compound & case & functional & remark & Mo Bader charge (ground state) [e] & Bader charge on Mo in the core-hole state, including the charge of the hole [e] \\
\hline
bare Mo(110) slab & surface Mo atom (bonded to 2 H and 10 Mo; level with the adsorbate-free surface's top heavy atom; one of 2 alike) beside reacted H2 (split into 2 × H (on Mo)), surface coverage 0.89 nm⁻² & r2SCAN on r2SCAN+rVV10 geometries & other products may be lower & 0.23 & -0.21 \\